crystal  space group  functional  result
cesium copper fluoride (CsCuF₅)  Immm  r²SCAN  mean Cs Bader volume 33.5 Å3; mean Cu Bader volume 6.4 Å3; mean F Bader volume 14.3 Å3
Y6SbS4  Cmcm  r²SCAN  density of electronic states at ε_F 0.56 per eV per atom
SrAl₂GeO₆  C2/c  r²SCAN  slope of E_g versus pressure 5.4 meV/GPa; calculated dE_g/d ln V -0.26 eV; calculated direct-gap volume deformation potential a_V -1.12 eV; modulus of hydrostatic compression 48.8 GPa
radium gadolinium copper selenide (RaGdCuSe₃)  Cmcm  r2SCAN+rVV10  ΔE to next VB (same spin) 0.03 eV
La6O8Se  R-3  r²SCAN  energy offset between the first and second valence bands 0.06 eV
Cs8AuI3Br4  R-3m  r2SCAN+rVV10  energy above the ground-state hull 56 meV per atom; cohesive energy 2.96 eV/atom; density ρ 4.04 g/cm3; formation energy E_f calculated with spin–orbit coupling (SOC) -1.675 eV/atom
Pd₄Cu₃Ag₂ intermetallic  C2/m  r²SCAN  4d-projected electron count per Pd site in the occupied bands 9.5; occupied Pd 4d band centre relative to E_F -2.30 eV; 3d-projected electron count per Cu site in the occupied bands 9.8; occupied Cu 3d band centre relative to E_F -2.08 eV; 4d-projected electron count per Ag site in the occupied bands 9.8; occupied Ag 4d band centre relative to E_F -4.53 eV
calcium magnesium manganese chloride (CaMgMnCl₆)  P4₂nm  r2SCAN+U  calculated energy band gap 4.81 eV
strontium copper selenide (SrCu₃Se₃)  P6₃/m  r²SCAN  V/N 22.9 A^3/atom
calcium nickel platinum antimonide (Ca₂NiPt₃Sb₄)  P4̄m2  r²SCAN  mean Ca Bader volume 14.9 Å3; mean Ni Bader volume 16.5 Å3; mean Pt Bader volume 26.5 Å3; mean Sb Bader volume 23.8 Å3
calcium gallium germanide (Ca₅Ga₂Ge)  I4/mcm  r²SCAN  V/N 28.3 A^3/atom
TaNb₂Al₂ intermetallic  P4/mbm  r²SCAN  absorption cross section per unit volume of a small sphere in water from 400 to 700 nm 13 μm²/μm³; absorption cross section per unit volume of a small sphere in water from 700 to 1350 nm 5.5 μm²/μm³
TiZn₃ intermetallic  Pmmn  r²SCAN  unscreened plasma frequency 3.17 eV; rms Fermi velocity ⟨v_F²⟩^(1/2) 3.16 ×10⁵ m/s; λ × ρ_0 16.7 ×10⁻¹⁶ Ω m²; smallest principal plasma frequency 2.76 eV; largest principal value of ω_p 3.43 eV; resistivity–mean free path product along the best axis 15.4 ×10⁻¹⁶ Ω m²
Na₃SrB₅O₁₀  P1̄  r²SCAN  E_g (r2SCAN, no SOC) 5.25 eV
barium magnesium zinc fluoride (BaMgZn₂F₈)  P1̄  r2SCAN shifted to the HSE06 gap  direct absorption edge (α = 1 μm⁻¹) 7.59 eV; calculated absorption onset relative to the band gap 0.78 eV; direct absorption edge (α = 10 μm⁻¹) 8.44 eV; direct absorption coefficient at 589 nm 0.00 per μm; ideal solar cell efficiency for a 0.5 μm thick absorber with direct absorption only 0.0 %
GaSeBr  Pmn2₁  r2SCAN+rVV10 shifted to the HSE06 gap  long-wavelength refractive index 2.25; high-frequency dielectric constant 5.08; refractive index n (λ = 589 nm) 2.36; optical anisotropy Δn in the long-wavelength limit 0.041; optical birefringence at 589 nm 0.062; Abbe number 15
barium platinum indium oxide (Ba₃Pt₂InO₉)  P6₃/mmc  r²SCAN  5p-projected electron count per Ba site in the occupied bands 5.9; occupied Ba 5p band centre relative to E_F -11.41 eV; 5d-projected electron count per Pt site in the occupied bands 7.5; occupied Pt 5d band centre relative to E_F -4.20 eV; 5s-projected electron count per In site in the occupied bands 0.4; occupied In 5s band centre relative to E_F -6.80 eV
TbNiSi2  Cmcm  r²SCAN  elastic stiffness C11 201 GPa; elastic stiffness C12 97.1 GPa; elastic stiffness C13 68.5 GPa; elastic stiffness C22 213 GPa; elastic stiffness C23 109 GPa; elastic stiffness C33 234 GPa
strontium zirconium antimonide (SrZrSb₂)  R3̄m  r2SCAN+rVV10  elastic stiffness C11 97.7 GPa; elastic stiffness C12 28.6 GPa; elastic stiffness C13 43.9 GPa; elastic stiffness C33 92.4 GPa; elastic stiffness C44 49.7 GPa; elastic stiffness C14 21.9 GPa
TlAg3TiTe4  P-43m  HSE06  calculated energy band gap 1.88 eV
silver tin fluoride (Ag₂SnF₆)  P4₂/mnm  r²SCAN  slope of E_g versus pressure -71.3 meV/GPa; calculated dE_g/d ln V 3.52 eV; calculated direct-gap volume deformation potential a_V 3.86 eV; modulus of hydrostatic compression 49.3 GPa
LiMnP₂S₆  C2/c  r2SCAN+rVV10 shifted to the HSE06 gap  refractive index (589 nm, 32° from c) 2.44; index of refraction at 589 nm along a principal axis tilted 30° from a 2.83; principal refractive index at 589 nm (3° from b) 3.45
potassium silver rhodium fluoride (KAg₂RhF₆)  R3̄  r²SCAN  energy above the ground-state hull 31 meV per atom; cohesive energy 3.56 eV/atom; density ρ 5.05 g/cm3
Sc₄PSe₃  Cmmm  r²SCAN  unscreened Drude plasma energy 3.68 eV; minimum unscreened ħω_p over polarizations 3.26 eV; energy of the lowest plasmon mode 18.21 eV; localized surface plasmon resonance quality factor −ε_1/ε_2 at 633 nm 0.04; opaque-surface solar absorptance α_sol 54 %; visible transmittance T_vis at a film thickness of 10 nm 69 %
gallium bismuthide  C2/m  r2SCAN+rVV10  occupied Bi 6p band centre relative to E_F -2.73 eV
Ca₃Au₃Zn₈ intermetallic  Immm  r²SCAN  5d-projected electron count per Au site in the occupied bands 9.8; occupied Au 5d band centre relative to E_F -4.91 eV; 3d-projected electron count per Zn site in the occupied bands 10; occupied Zn 3d band centre relative to E_F -7.55 eV
CrMn₅ intermetallic  Cmmm  r²SCAN  magnetic moment per atom 0.06 μ_B/atom
C₆H₂O₂F₄  P2₁/c  r2SCAN+rVV10  calculated direct band gap 3.29 eV
CrMn₂GeN  P4̄m2  r²SCAN  heat of formation -0.37 eV/atom
barium nickel oxide (Ba₆Ni₅O₁₅)  R32  r2SCAN+U shifted to the HSE06 gap  calculated absorption onset relative to the band gap 0.11 eV; direct absorption edge (α = 10 μm⁻¹) 3.36 eV; direct absorption coefficient at 589 nm 0.00 per μm; ideal solar cell efficiency for a 0.5 μm thick absorber with direct absorption only 10.1 %
Ca₂PdPt₄Ga₃ intermetallic  P4̄m2  r²SCAN  heat of formation -0.88 eV/atom
gallium protactinium tin oxide (GaPaSnO₆)  P3̄1c  r²SCAN  first-neighbor distance r(Ga–O) 1.99 Å; first-neighbor distance r(Sn–O) 2.06 Å; first-neighbor distance r(Pa–O) 2.20 Å